Computed values

With r2SCAN+rVV10, we obtain for the reaction In-O + HCl → In-Cl + H-O of one molecule with one In-O bond in amorphous phase of In₂O₃ (d(In–O) = 2.24 Å, chosen as typical, attacked InO_6 site, leaving O coordinated by 4 In (90°, 110°, 167° to the bond), clean host, no molecule yet) (remark: a learned potential made the glass) a Bader charge on the attacked In atom of 1.90 e and a QTAIM charge of the leaving O atom of -1.32 e.

Calculations on the reaction In-O + NH3 → In-NH2 + H-O of one molecule with one In-O bond in amorphous phase of InGaZnO₄ (representative In–O bond of 2.19 Å, attacked In 6-coordinated by O, leaving O bonded to 4 In at 108°, 112° and 139° to the bond, product state) with r2SCAN+rVV10 (remark: a learned potential made the glass; other bonds change too; the attacked bond doesn't fully break) yield a Bader charge on the attacked In atom of 1.96 e, a QTAIM charge of the leaving O atom of -1.28 e, a Bader charge of the nitrogen from the molecule of -1.30 e and a Bader effective charge of the H atom that undergoes transfer of 0.60 e.